Computed values

Formula	Space group	Case	Theory	Remark	Result
3C-SiC	-	Cr_Si, charge q = 0, 2S = 2, n_def = 1×10²⁰ cm⁻³	r2SCAN + T-matrix and Boltzmann transport	this method missed its lab check; leaves out scattering by the defect's spin or reorientation	average inverse relaxation time for phonon-defect scattering at 2 THz (mass term only) 0.051 ns⁻¹; average inverse relaxation time for phonon-defect scattering at 3 THz (mass term only) 0.30 ns⁻¹; average inverse relaxation time for phonon-defect scattering at 4 THz (mass term only) 1.2 ns⁻¹; average inverse relaxation time for phonon-defect scattering at 6 THz (mass term only) 14 ns⁻¹; average inverse relaxation time for phonon-defect scattering at 8 THz (mass term only) 79 ns⁻¹; average inverse relaxation time for phonon-defect scattering at 12 THz (mass term only) 37 ns⁻¹
C	Fd3̄m, No. 227	Zr_C, charge q = 0, n_def = 1×10²⁰ cm⁻³	PBEsol (partly with r2SCAN force constants) + T-matrix and Boltzmann transport	the same calculation in r2SCAN missed its lab check; from a small supercell, whose images affect the defect strongly	average inverse relaxation time for phonon-defect scattering at 4 THz (mass term only) 3.1 ns⁻¹; average inverse relaxation time for phonon-defect scattering at 6 THz (mass term only) 36 ns⁻¹; average inverse relaxation time for phonon-defect scattering at 8 THz (mass term only) 540 ns⁻¹; average inverse relaxation time for phonon-defect scattering at 12 THz (mass term only) 130 ns⁻¹; average inverse relaxation time for phonon-defect scattering at 16 THz (mass term only) 64 ns⁻¹; average inverse relaxation time for phonon-defect scattering at 24 THz (mass term only) 79 ns⁻¹
alpha-Ga₂O₃	-	N_O, N_defect = 1e20 cm^-3, charge state -1, free-carrier scattering omitted	HSE06 (partly with r2SCAN force constants) + T-matrix and Boltzmann transport	the same calculation in r2SCAN missed its lab check on dopants that give free carriers	average inverse relaxation time for phonon-defect scattering at 1.5 THz (mass term only) 0.00018 ns⁻¹; average inverse relaxation time for phonon-defect scattering at 2 THz (mass term only) 0.00053 ns⁻¹; average inverse relaxation time for phonon-defect scattering at 3 THz (mass term only) 0.0023 ns⁻¹; average inverse relaxation time for phonon-defect scattering at 4 THz (mass term only) 0.0050 ns⁻¹; average inverse relaxation time for phonon-defect scattering at 6 THz (mass term only) 0.0042 ns⁻¹; average inverse relaxation time for phonon-defect scattering at 8 THz (mass term only) 0.13 ns⁻¹
diamond cubic Si	Fd-3m	Zn on Si's site, charge -2, no free-carrier scattering, 1e20 defects/cm³	PBEsol (partly with r2SCAN force constants) + T-matrix and Boltzmann transport	the same calculation in r2SCAN missed its lab check on dopants that give free carriers	average inverse relaxation time for phonon-defect scattering at 1 THz (mass term only) 0.062 ns⁻¹; average inverse relaxation time for phonon-defect scattering at 1.5 THz (mass term only) 0.38 ns⁻¹; average inverse relaxation time for phonon-defect scattering at 2 THz (mass term only) 1.7 ns⁻¹; average inverse relaxation time for phonon-defect scattering at 3 THz (mass term only) 47 ns⁻¹; average inverse relaxation time for phonon-defect scattering at 4 THz (mass term only) 46 ns⁻¹; average inverse relaxation time for phonon-defect scattering at 6 THz (mass term only) 28 ns⁻¹
alpha-Al₂O₃	-	Nb_Al, q = -1, S = 3/2, without phonon–carrier scattering, n_def = 1×10²⁰ cm⁻³	HSE06 (partly with r2SCAN force constants) + T-matrix and Boltzmann transport	the same calculation in r2SCAN missed its lab check on dopants that give free carriers; leaves out scattering by the defect's spin or reorientation	average inverse relaxation time for phonon-defect scattering at 2 THz (mass term only) 0.55 ns⁻¹; average inverse relaxation time for phonon-defect scattering at 3 THz (mass term only) 4.2 ns⁻¹; average inverse relaxation time for phonon-defect scattering at 4 THz (mass term only) 27 ns⁻¹; average inverse relaxation time for phonon-defect scattering at 6 THz (mass term only) 200 ns⁻¹; average inverse relaxation time for phonon-defect scattering at 8 THz (mass term only) 81 ns⁻¹; average inverse relaxation time for phonon-defect scattering at 12 THz (mass term only) 40 ns⁻¹
ZnInGaO₄	R3m, No. 160	Zr_Zn, ordered structure, +2 charge state, defect concentration 1×10²⁰ cm⁻³, electron-phonon scattering neglected	HSE06 (partly with r2SCAN force constants) + T-matrix and Boltzmann transport	the same calculation in r2SCAN missed its lab check on dopants that give free carriers; the real, disordered material conducts heat much less well	average inverse relaxation time for phonon-defect scattering at 0.5 THz (mass term only) 0.00076 ns⁻¹; average inverse relaxation time for phonon-defect scattering at 1 THz (mass term only) 0.013 ns⁻¹; average inverse relaxation time for phonon-defect scattering at 1.5 THz (mass term only) 0.081 ns⁻¹; average inverse relaxation time for phonon-defect scattering at 2 THz (mass term only) 0.38 ns⁻¹; average inverse relaxation time for phonon-defect scattering at 3 THz (mass term only) 5.4 ns⁻¹; average inverse relaxation time for phonon-defect scattering at 4 THz (mass term only) 16 ns⁻¹